Task: estimate the optB88-vdW result for Ba3Au2Ge4(001) surface (No. 12) (9.0 Å thick).
Answer: work function 3.4 eV

Q: What does MS-B86bl give for arsenic at the silicon position in Pd2Si (palladium silicide) (No. 225) (1 of 8 replaced)?
A: The substitution energy is 0.9 eV.